First-principles data

1. gas-phase dissociative ionization e⁻ + ScCl3(NHMe2) → ScCl2(NHMe2)⁺ + Cl + 2 e⁻: ωB97M-V//ωB97X-D3(BJ) (remark: not checked against measurements) thermochemical threshold at 0 K 11.34 eV
2. CHCHC* dissociation into CHC* and CH* on the Al/Sc-terminated Al3Sc(111) surface: harmonic transition-state theory on rev-vdW-DF2 (remark: this method missed its lab check on barriers; the saddle has no imaginary mode on a rigid slab) log10 k_fwd (s⁻¹) at 200 °C -0.3, log10 k_fwd (s⁻¹) at 300 °C 2.2, log10 k_fwd (s⁻¹) at 400 °C 4.0, 300 °C reverse rate constant per site at unit coverages, log10(k/s⁻¹) 6.8